{"compound": "rhombohedral LaRh6Se8", "space_group": "R-3", "system": "neutral C_i defect, 30-atom supercell, elemental reference states", "method": "HSE06", "remark": "doubtful: it includes the strain energy of another functional's geometry", "defect formation energy [eV]": 2.72}